{"compound": "a bilayer of H-WSeTe (Te-W-Se from the bottom) on H-WSeTe (Se-W-Te from the bottom) in AbA CbC stacking", "system": "sites lettered from the bottom, anions in capitals", "method": "DFT (LDA)", "remark": "not checked against measurements", "energy relative to AbA BaB stacking [meV per unit cell]": 68.07, "interlayer spacing between the facing atomic planes [Å]": 3.753, "interlayer shear mode of rigid layers [cm-1]": 4.0, "interlayer breathing mode of rigid layers [cm-1]": 18.7}